Simulation summary

Q: What does rVV10 give for Sn2S2SeTe (P3m1)?
A: The elastic stiffness c33 is 34.19 GPa, the elastic stiffness c44 is 9.70 GPa and the Poisson's ratio νH in the Hill approximation is 0.323.

Q: What does optPBE-vdW give for Mg2CdZnO4 (P-4m2)?
A: The elastic stiffness c33 is 133.1 GPa, the elastic stiffness c44 is 52.37 GPa, the Poisson's ratio νH in the Hill approximation is 0.358, the polycrystalline longitudinal sound velocity is 5.938 km/s, the shear sound speed (polycrystalline) is 2.792 km/s and the ΘD (elastic) is 394.4 K.

Q: What does DFT (PBEsol) give for WIr2Si2 (P-3m1)?
A: The elastic stiffness c33 is 301.9 GPa, the elastic stiffness c44 is 49.77 GPa, the direction-averaged ωp is 5.670 eV, the Drude plasma frequency for light polarized in the basal plane is 5.726 eV, the Drude plasma frequency for light polarized along c is 5.559 eV and the product of resistivity and electron mean free path, averaged over directions is 8.993 10⁻¹⁶ Ω m².

Task: estimate the rVV10 result for TiZrSSe3 (P3m1).
Answer: elastic stiffness c33 43.86 GPa, elastic stiffness c44 11.66 GPa and Poisson's ratio νH in the Hill approximation 0.241